Calculated properties

orthorhombic PrOs4Si2 (Cmmm, no. 65) was studied in Meep, on r²SCAN, where its contrast of the mask's dense lines equals 94.0 % and its mask's difference in best focus between two pitches equals 6.6 nm. Pt3Ge2Te (Pnma) was studied in Meep, on r²SCAN, where its contrast of the mask's dense lines equals 93.9 % and its mask's difference in best focus between two pitches equals 7.9 nm.